DFT results

With HSE06, we obtain for the (110) surface of HfVAu4 (P4/mmm) (9.8 Å film) a magnetic moment per atom of 0.40 μB/atom.
Calculations on a RuTlF6(11-20) slab (R-3m) (film 15.5 angstroms in thickness) with SCAN+rVV10 yield a magnetic moment per atom of 0.38 μB/atom.
Calculations on CrRh3 (Pm-3m) with LDA yield a magnetic moment per atom of 0.30 μB/atom.
Calculations on Nb2Mn2Ru2AlGa (P-4m2) with PBEsol yield a magnetic moment per atom of 0.23 μB/atom.